Calculated properties

CaZn3Ge2 (#12); r²SCAN (remark: metallic, and in good metals electrons carry most of the heat); bulk/shear modulus ratio 2.88; longitudinal speed of sound 4.08 km s⁻¹; transverse wave speed c_T 1.99 km s⁻¹; v_m 2.23 km s⁻¹; Debye temperature 251 K; amorphous limit of the lattice thermal conductivity 0.64 W/m-K
La2AgAu4Ga3 (#115); r²SCAN; unscreened Drude ħω_p 4.19 eV; lowest of the three principal unscreened plasma energies 3.18 eV; lowest plasmon energy 11.21 eV; LSPR quality factor −ε′/ε″ (λ = 633 nm) 0.57; total solar absorptance of an opaque surface 37 %; daylight transmission at 10 nm thickness 34 %